Simulation summary

Task: estimate the r²SCAN result for Fe on Al's site at the Sb core of the 30° Shockley partial in AlSb in F-43m (Burgers vector 1/6⟨112⟩, line along ⟨110⟩, glide plane (111), core structure: glide set, with its core atoms paired along the line, one defect per 17.5 Å of line).
Answer: nearest-neighbor distance of Fe in bulk, q = -1 2.63 angstrom, net charge on the iron atom from Löwdin population analysis, for the bulk defect with total charge -1 0.89 e and Hirshfeld magnetic moment of Fe in the bulk in charge state -1 3.39 μB